We ran rVV10 on WHfS<sub>4</sub> (space group P-6m2, hexagonal) (using the WMoS<sub>4</sub> cell parameters) and found that its lowest optical-branch frequency at the BZ center (negative for an imaginary mode) is 21.64 cm-1. When BaPd<sub>3</sub>Ga<sub>2</sub> (space group P6/mmm, hexagonal) is calculated with GGA-PBEsol (remark: without LO-TO splitting), the highest optical phonon frequency at Γ is 224 cm-1. When MgBe<sub>2</sub>SeS<sub>2</sub> (space group Cc, monoclinic) is calculated with optB86b-vdW, the V/N is 17.9 Å3/atom. We ran GGA-PBEsol on TaWMoAs<sub>3</sub> (space group R3, rhombohedral) and found that its V/N is 16.2 Å3/atom.